DFT results

Calculations on a (010)-oriented monoclinic BiSb3SeTe5 surface in #8 (6.4 Å thick film) with PBE yield a calculated Eg of 0.2 eV. Calculations on a (110)-oriented tetragonal MnFeAl2 surface in #123 (4.0 Å thick film) with PBEsol yield a magnetization M of 1.2 μB/atom. With SevenNet-0+D3(BJ) (machine-learned potential), we obtain for CdHg5Se6 in Pm a V/N of 29 A^3/atom. In experiments on TiN (Fm-3m), a = 4.246 Å (cubic, 298 K). Calculations on rock-salt titanium mononitride with PBEsol yield an a-axis length of 4.206 Å. Calculations on GeSb2SeTe3 in R3m with LDA yield a bulk elastic modulus of 46 GPa. Calculations on a (100)-oriented beta-lithium gallium oxide surface (13.5 Å thick film) with PBEsol yield an ionization potential (IP) of 5.7 eV. With PBEsol, we obtain for a neutral vacancy on the N sublattice (VN) in rhombohedral TaNbCN in #160 (relative to the pure elements, supercell of 28 atoms) a ΔEf of 1.6 eV. With PBE, we obtain for a neutral vacancy on the F sublattice (VF) (next to 6 F and 3 Lu) in trigonal lutetium trifluoride in #165 (periodic cell with 24 atoms) a total spin magnetic moment of the cell of 1 μB and a highest spin moment of any atom of 0.193 μB. Calculations on a (100)-oriented tetragonal Ga2AlP2As surface in #119 (5.9 Å thick film) with r2SCAN yield an electron affinity (EA) of 5.0 eV. Calculations on a neutral N vacancy (site 2 of 6) in In3GaAl2N6 in P3m1 (36-atom cell) with PBEsol yield a calculated max. energy gap near EF of 0.501 eV and a calculated HOMO-LUMO gap of 0.000 eV. Calculations on a Sr-on-Th substitution (SrTh) in cubic ThSc3As4 in #221 (1 in every 4 substituted) with rev-vdW-DF2 (remark: doubtful: it includes the strain energy of another functional's geometry) yield a substitutional energy of 0.8 eV. With TPSS, we obtain for the (11-20) surface of Mg2PCl in P3m1 (11.9 Å film) an ionization potential (IP) of 5.0 eV. Calculations on a (010)-oriented orthorhombic FePdNi surface in #44 (7.0 Å thick film) with BLYP (remark: doubtful: it includes the strain energy of another functional's geometry) yield an E_surf of 1.6 J/m^2. With PBEsol, we obtain for a (001)-oriented monoclinic TaNSe surface in #14 (8.4 Å thick film) a near-Fermi-level density of states (DOS, window half-width ≈ 0.2 eV) of 0.112 states/eV per atom. With PBEsol, we obtain for neutral interstitial Li (Li_i) in rock-salt NaCl (supercell of 32 atoms, under sodium-rich conditions) a ΔEf of 1.8 eV. As measured, HgSe (F-43m) has a band gap of 0.0 eV (zero-gap material). With PBE0, we obtain for zinc-blende mercuric selenide in #216 a calculated Eg of 0.0 eV.